Within r2SCAN, an O atom (bonded to 1 Ga and 3 Zn; 3.65 Å from the defect) at an O vacancy (charge 0; the missing O was bonded to 2 Ga and 2 Zn; nearest metals Ga at 1.2 Å, Zn at 1.8 Å, Zn at 1.9 Å, Ga at 2.6 Å and Ga at 2.9 Å) in low-density non-crystalline InGaZnO4 (mass density 5.53 g/cm³) (remark: not checked against measurements; a learned potential made the glass; with the core hole its sign may differ) is found to have an initial-state O 1s binding-energy shift (relative to its element's mean in the defect-free film) of 0.59 eV and an initial-state O 1s binding-energy shift (relative to the same atom without the defect) of 0.12 eV.